Computed values

| Compound | Space group | Theory | Volume-normalized absorption cross section of a small nanosphere in water (400–700 nm) [μm²/μm³] | Volume-normalized absorption cross section of a small nanosphere in water (700–1350 nm) [μm²/μm³] |
|---|---|---|---|---|
| BaSrPt8B2 | P6/mmm | r2SCAN | 16 | 4.5 |